Within rev-vdW-DF2, Si(CH3)2 on W(110) is found to have a shortest interfacial Si–W bond, adsorbate Si to surface W of 2.56 Å, a shortest interfacial C–W bond, adsorbate C to surface W of 2.60 Å, a largest C-H bond length inside the adsorbate of 1.13 Å and a largest C-Si bond length inside the adsorbate of 1.97 Å.